Calculated properties

With PBE0-D3(BJ), we obtain for gaseous Ti(OMe)4(PMe3) a min. d(Ti-O) (central atom–ligand) of 1.812 Å, a longest Ti-O bond length, centre to ligand of 1.838 Å, a R(Ti-P), central atom-ligand of 2.760 Å, an intrinsic atomic orbital partial charge on the central titanium of 1.47 e and a QTAIM charge on the central Ti of 2.31 e. With ωB97M-V/C-PCM//B3LYP-D4 with no outer waters and a literature proton hydration energy, we obtain for the aqueous equilibrium [Ga(C2O4)(H2O)4]⁺ ⇌ [Ga(C2O4)(OH)(H2O)3] + H⁺ (ligand, in any protonation state: oxalate) (remark: the same calculation in ωB97M-V/SMD missed its lab check) a pKa (25 °C) of -6.2. Calculations on a surface Si atom (bonded to 4 Si, and to Ru of the adsorbate; 4.2 Å below the adsorbate-free surface's top heavy atom) beside reacted RuO4 (split into Ru (on Si) and 4 × O (on Si)) on Cl/Si(100)-(2×1) (1 ML, one Cl per dimer atom) (coverage 0.85 per nm²) with r2SCAN+rVV10 (remark: other products may be lower) yield a d_min(Si–Si) of 2.31 Å, a Si-Si bond length (max) of 2.48 Å and a Si(surface)-Ru(adsorbate) bond distance of 2.42 Å. With r2SCAN+rVV10, we obtain for one Pb atom on a free-standing trigonal-prismatic (1H) MoS2 monolayer missing one S atom from its upper face (at the transition state for passing through) a sheet deformation energy of 7.65 eV. With scalar-relativistic ωB97M-V, we obtain for an isolated pair of neutral Ti and W atoms (lowest electronic state found, head-on collision, by centre-of-mass energy) (remark: not checked against measurements) an internuclear separation at closest approach for E = 300 eV of 0.837 Å, an internuclear separation at closest approach for E = 1000 eV of 0.621 Å and an internuclear separation at closest approach for E = 3000 eV of 0.445 Å. With r2SCAN + SOC + Boltzmann transport with a constant mean free path, we obtain for La3Tl5 (Cmcm) (r2SCAN structure, axes b < a < c) (remark: the same calculation in r2SCAN missed its lab check) a Hall carrier density at 295 K from the absolute value of the average Hall coefficient of 1.13 ×10²² cm⁻³ and a 295 K Hall mobility per nm of MFP of 1.41 cm²/Vs. With HSE06, we obtain for antimony substituting for lead in Pb2ZrTiO6 (R3m) (on the 3a site with 9 O neighbours at a mean 2.77 Å) (remark: this charge state isn't settled) a minimum Sb–O interatomic distance in charge state +3 of 1.94 Å, a Δr(Sb) from the lattice site, q = +3 of 0.64 Å, a minimum Sb–O interatomic distance in charge state +1 of 2.01 Å, a Δr(Sb) from the lattice site, q = +1 of 0.39 Å, a minimum Sb–O interatomic distance in charge state 0 of 2.01 Å and a Δr(Sb) from the lattice site, q = 0 of 0.36 Å. Calculations on an isolated neutral Mo–Cs atom pair (lowest electronic state found, classical scattering by the repulsive part of the potential, by centre-of-mass energy) with scalar-relativistic ωB97M-V (remark: not checked against measurements) yield a diffusion cross-section Q⁽¹⁾ at E = 100 eV of 5.69 Å², a diffusion cross-section Q⁽¹⁾ at E = 300 eV of 3.60 Å², a diffusion cross-section Q⁽¹⁾ at E = 1000 eV of 1.96 Å² and a diffusion cross-section Q⁽¹⁾ at E = 3000 eV of 1.06 Å². Calculations on the gas-phase protolysis WH2Cp2 + HCl → WHCp2Cl + H2 with r2SCAN-D4//ωB97X-D3(BJ) (remark: the same calculation in ωB97M-V missed its lab check on activation energies) yield an activation enthalpy at 298 K relative to the separated reactants on the singlet surface of 105.1 kJ mol⁻¹. With ωB97M-V/C-PCM//B3LYP-D4 with no outer waters, we obtain for the reaction of [Ti(OH)4(H2O)2] with C4H7NO4 in water to give [Ti(C4H6NO4)(OH)3(H2O)] and 2 H2O (ligand, in any protonation state: L-aspartate) (remark: not checked against measurements, and ωB97M-V/SMD's mean absolute error on binding constants is 8.1 log units) a log10 equilibrium constant (25 °C) of 8.0. With r2SCAN-D4//ωB97X-D3(BJ), we obtain for gaseous Zn(NEtMe)2 (name: bis(ethylmethylamido)zinc) (remark: not checked against measurements) a vertical ionization energy of 6.91 eV and an adiabatic ionisation potential (AIP) of 6.56 eV. Calculations on MoF3 adsorbed on Mo/Si-terminated tetragonal MoSi2(110) with r2SCAN+rVV10//rev-vdW-DF2 (remark: the same calculation in rev-vdW-DF2 missed its lab check on binding energies) yield a harmonic free energy of adsorption at 10 Pa and 200 °C of -2.71 eV, a harmonic free energy of adsorption at 10 Pa and 300 °C of -2.43 eV and a harmonic free energy of adsorption at 10 Pa and 400 °C of -2.16 eV. With r2SCAN+rVV10, we obtain for a free-standing (011) film of 8 cation layers cut from monoclinic (P21/c) ZrO2 (with 3 × (O replaced by NH) on each face per 38 Å² cell) (remark: not checked against measurements; sensitive to the arrangement of H) an absolute difference in E_vac between the top and bottom surfaces of 0.00 eV and a shift in bulk-based ionization potential from the bare-slab value (averaged over both surfaces) of -0.63 eV. With r2SCAN, we obtain for an In atom (bonded to 6 O; 3.84 Å from the defect) at an O vacancy (charge 0; the missing O was bonded to 2 Ga and 3 Zn; nearest metals Zn at 1.7 Å, Ga at 1.7 Å, Ga at 2.3 Å, Zn at 2.4 Å and Zn at 2.5 Å) in amorphous InGaZnO4 with a low mass density of 5.53 g cm⁻³ (remark: not checked against measurements; a learned potential made the glass; with the core hole its sign may differ) an initial-state In 1s binding energy relative to the average for indium in the defect-free film of 0.21 eV and an In 1s binding energy shift in the initial-state approximation, relative to the same atom without the defect of 0.03 eV. Calculations on In- and Nb-codoped o-ZrO2 (Pca2₁), In at 12.5% and Nb at 12.5% of the cation sublattice (stress-free, one quasi-random Zr24In4Nb4O64 cell) with r2SCAN+rVV10 yield an effective coordination number (ECN) of O of 3.3 and an average bond length of O of 2.129 Å. Calculations on substitutional P on the W site at the maximum of the generalized stacking fault energy (GSFE) curve for 1/2[11-1] slip on the (112) plane in W (Im-3m) with RPBE on r2SCAN geometries (remark: not checked against measurements) yield a ΔE_seg (site adjacent to the fault plane, nearest position, negative = segregation favored) of -1.659 eV. With ωB97X-D3(BJ), we obtain for gaseous SiH2ClOOH a μ of 0.36 D. With BEEF-vdW on rescaled rev-vdW-DF2 geometries, we obtain for Al in place of one Ti atom in the top plane of the Si/Ti-terminated C54-TiSi2(131) surface (axes a < b < c) (remark: the same calculation in rev-vdW-DF2 missed its lab check on pure metals) an Al-for-Ti substitution energy vs. solid aluminum and titanium of 0.90 eV and a segregation energy relative to the equivalent site 4.6 Å below the surface (negative if this site is favored) of -1.76 eV. With DD-RSH-CAM, we obtain for silicon substituting for oxygen in HfZrO4 (Cmmm) (on the 4g site with 1 Hf + 2 Zr neighbours at a mean 2.10 Å) a minimum Si–O interatomic distance in charge state +6 of 1.62 Å, a Δr(Si) from the lattice site, q = +6 of 1.85 Å, a minimum Si–O interatomic distance in charge state +4 of 1.67 Å, a Δr(Si) from the lattice site, q = +4 of 1.77 Å, a minimum Si–O interatomic distance in charge state 0 of 1.75 Å and a Δr(Si) from the lattice site, q = 0 of 1.04 Å. With B2GP-PLYP-D3(BJ)//ωB97X-D3(BJ), we obtain for the gas-phase dissociative ionization e⁻ + GeHMe3 → GeMe3 + H⁺ + 2 e⁻ (remark: not checked against measurements) a thermochemical threshold Eth(0 K) of 17.14 eV. Calculations on a defect pair of zirconium substituting for silicon and a missing oxygen atom in alpha-quartz SiO2 (P3_221) (charge +1, spin 1/2, about C1 symmetry, nucleus: Si with 3 O at 1.58 to 1.59 Å, with the most spin) with r2SCAN on HSE06 geometries (remark: this charge is never the stable one; the isotropic part lacks core polarization) yield an isotropic hyperfine constant a(²⁹Si) of -396 MHz and an anisotropic ²⁹Si hyperfine constant b (A∥ = a + 2b) of -31.6 MHz. With HISS, we obtain for oxygen vacancy in amorphous In–Zn–O (In:Zn = 5:1) (174-atom sample no. 4, Fermi level at the conduction band minimum, against ½O2) (remark: a learned potential made the glass; not checked against measurements; corrected for the glass's own relaxation) a ΔEf(min) + ΔEm(long-range) for charge state +2 of 3.37 eV. Calculations on the reaction Cl* + H* → HCl(g) (recombinative desorption) at an adatom and the nearest rest atom (Si-Cl and Ge-H) on otherwise clean Si(111)-2×2 with adatoms (1.54 nm² cell) with r2SCAN+rVV10 (remark: this method missed its lab check on barriers) yield a ΔE‡ of 1.95 eV, a reverse barrier from the adsorbed products of 0.06 eV and an overall activation energy, largest rise from any state to a later one, with desorption included of 2.22 eV. With optB88-vdW//rev-vdW-DF2, we obtain for scission of a ring bond in cyclo[C(C)CHCHC(CC)CHCH]*, yielding CHCHC(CC)CHCHCC*, on Ru(0001) (remark: the same calculation in rev-vdW-DF2 missed its lab check) an activation energy from the adsorbed reactant of 1.28 eV.